* Si(001)-(2×1) with all other surface sites capped by H, reaction GaCl3(g) → GaCl2* + Cl* (dissociative adsorption) at the two atoms of one dimer (bare Si and bare Si), 2.36 nm² cell: HSE06-D3(BJ)//r²SCAN+rVV10 (remark: not checked against measurements) E_ads before reaction (negative = bound) -1.83 eV
* amorphous indium gallium zinc oxide with an atomic ratio of In:Ga:Zn = 1:4:1, Ga atom (bonded to 4 O at 1.83 to 1.91 Å), defect-free, quenched sample 5: r2SCAN (remark: such values missed their lab check; a learned potential made the glass; the sign means little, as η is near 1) ⁷¹Ga quadrupolar coupling constant C_Q -15.4 MHz, asymmetry η_Q of the quadrupole coupling tensor 0.93
* rutile titanium dioxide, Ga(Ti), in the growth that favours it most, with chemical potentials relative to the elements of -3.57 eV for Ga and -7.76 eV for Ti: r²SCAN with HSE06 band edges (remark: not checked against measurements) formation energy (charge +1, Fermi level at VBM) 1.60 eV
* SiOCN glass (H atomic fraction 11%, model stoichiometry Si40O40N18C10H14), reaction Si-N + H2S → Si-SH + H-N of one molecule with one Si-N bond, at one 1.74 Å bond picked as typical, with the attacked Si bonded to 2 O and 2 N, and the leaving N to 3 Si at angles of 107° and 124° to the bond: PBE0-D3(BJ) on r²SCAN+rVV10 geometries (remark: the same calculation in r2SCAN+rVV10 missed its lab check on reaction energies; the glass is a bond-switching model) energy of reaction from the separated gas molecule and glass, negative when energetically favored 1.62 eV